Calculated properties

We ran r²SCAN+rVV10 on Sc2TeS2 (space group Immm) and found that its modulus of rigidity is 34 GPa and its Young's modulus of elasticity is 85 GPa. We ran r²SCAN+U+rVV10 on CuCr2O4 (cupric chromite) (space group I41/amd) and found that its modulus of rigidity is 84 GPa and its Young's modulus of elasticity is 219 GPa. We ran r²SCAN+rVV10 on CuPt-ordered In0.5Ga0.5P (space group R3m) and found that its modulus of rigidity is 43 GPa and its Young's modulus of elasticity is 108 GPa. We ran r²SCAN on Ga3Pt8Nd3 (space group C2/m) and found that its modulus of rigidity is 38 GPa and its Young's modulus of elasticity is 104 GPa. We ran r²SCAN on Nb2SiC (space group P63/mmc) and found that its modulus of rigidity is 118 GPa and its Young's modulus of elasticity is 299 GPa. We ran r²SCAN on Ga3Ru4Mo (space group I4/mmm) and found that its modulus of rigidity is 107 GPa and its Young's modulus of elasticity is 280 GPa. We ran r²SCAN on Hf2GaSi (space group P21/m) and found that its modulus of rigidity is 90.1 GPa and its Young's modulus of elasticity is 224 GPa. When PbTi4C3 (space group R-3m) is calculated with r²SCAN, the modulus of rigidity is 97.8 GPa and the Young's modulus of elasticity is 246 GPa. When half-Heusler MgLiSb is calculated with r²SCAN, the modulus of rigidity is 10 GPa and the Young's modulus of elasticity is 27 GPa. When GaZr2N (space group P63/mmc) is calculated with r²SCAN, the modulus of rigidity is 99 GPa and the Young's modulus of elasticity is 244 GPa. When SnInF3 (space group Cm) is calculated with r²SCAN+rVV10, the modulus of rigidity is 8 GPa and the Young's modulus of elasticity is 19 GPa. When Nb3P2 (space group Pnma) is calculated with r²SCAN, the modulus of rigidity is 93 GPa and the Young's modulus of elasticity is 242 GPa. When HfB2O5 (space group P21/c) is calculated with r²SCAN, the modulus of rigidity is 147 GPa and the Young's modulus of elasticity is 367 GPa. We ran r²SCAN on Au4Ta (space group I4/mmm) and found that its modulus of rigidity is 35 GPa and its Young's modulus of elasticity is 98 GPa. When Ba2P7Br (space group P21/m) is calculated with r²SCAN, the modulus of rigidity is 17 GPa and the Young's modulus of elasticity is 43 GPa. We ran r²SCAN on CoMnP2 (space group Pmc21) and found that its modulus of rigidity is 127 GPa and its Young's modulus of elasticity is 303 GPa.